We ran r2SCAN on HSE06 geometries on a magnesium atom occupying an aluminum lattice site in sapphire (Al₂O₃) (charge +1, spin 1, about C1 symmetry, nucleus: Al with 6 O at 1.83 to 1.99 Å, 6.31 Å from the atom with the most spin) and found that its quadrupole coupling constant CQ(²⁷Al) is -2.59 MHz and its local spin population from Voronoi analysis is -0.007 electrons.

When antisite aluminum on the nitrogen sublattice in wurtzite AlN [P6₃mc, hexagonal] (charge +1, spin 3/2, about C3v symmetry, nucleus: Al with 4 N at 1.88 to 2.12 Å and 4 Al at 2.39 to 2.61 Å, 2.39 Å from the atom with the most spin) is calculated with HSE, the quadrupole coupling constant CQ(²⁷Al) is 9.13 MHz, the ηQ is 0.00, the local spin population from Voronoi analysis is 0.135 electrons, the integrated s spin density inside the atomic PAW sphere is 0.003 electrons, the atomic p spin population ρp (PAW sphere) is 0.034 electrons and the atomic d spin population ρd (PAW sphere) is 0.024 electrons.